First-principles data

Task: estimate the r2SCAN+rVV10 with HSE06 band edges result for Pm-3m NdHg(110) on Fm-3m KF(100), fit 2 (remark: this method failed a lab check: a barrier's change between two metals on one substrate; 4f levels left out).
Answer: electron Schottky barrier 0.921 eV and hole Schottky barrier 7.48 eV

Task: estimate the a dielectric-dependent hybrid + spin-orbit coupling result for a Ba₀.₅Sr₀.₅TiO₃/Na₀.₅Ag₀.₅TaO₃ heterostructure, (001) orientation, at the in-plane lattice constant of K₀.₅Ag₀.₅TaO₃.
Answer: valence-band offset (Ba₀.₅Sr₀.₅TiO₃ minus Na₀.₅Ag₀.₅TaO₃) -0.00130 eV, calculated band gap of Ba₀.₅Sr₀.₅TiO₃ 3.28 eV and calculated band gap of Na₀.₅Ag₀.₅TaO₃ 3.62 eV

Task: estimate the r2SCAN+rVV10 result for tetragonal AlGaAs₂(100) [zincblende (110)] with a tetragonal CuAl₂(101) overlayer.
Answer: shortest film–substrate distance 2.41 angstrom and interface dipole potential step ΔV 0.182 eV

Task: estimate the r2SCAN+rVV10 result for Fd-3m Bi2Ru2O7(111) on P-3m1 HfS2(0001) (remark: this method failed a lab check: work of separation).
Answer: work of separation (WoS) 0.702 J m-2